Simulation summary

r2SCAN gives the (0 0 1) surface plane of Ba2HfO4 (I4/mmm) an ionisation energy of 3.82 eV.

r2SCAN+DMFT at 600 K with a fixed double counting gives LaRu2Ge2 (I4/mmm) a magnetic-ion PDOS normalized to the total DOS at the poorer DMFT gap edge (0 when the gap is absent or determined by a wide band) of 0.00 %.

r2SCAN predicts that the (2-1-13) surface plane of MnTi3Se6 (R-3) has a work function Φ of 4.95 eV.

r2SCAN gives Zr2MnFe3 (P6_3/mmc) a formation enthalpy of -0.17 eV per atom.

r2SCAN predicts that the (21-30) surface plane of Sr3IrN3 (P6_3/m) has a work function Φ of 2.22 eV.

the RPA on formation and cohesion (on r2SCAN's orbitals) predicts that Mg5Pd (P-62m) has a RPA cohesive energy of 1.95 eV per atom and a random-phase-approximation (RPA) formation energy of -0.22 eV per atom.

r2SCAN predicts that the (2 2 1) surface plane of Ti3InO (Pm-3m) has a surface energy σ of 1.60 J m-2.

HSE06 gives TaVO4 (Cmmm) a formation enthalpy of -2.87 eV per atom.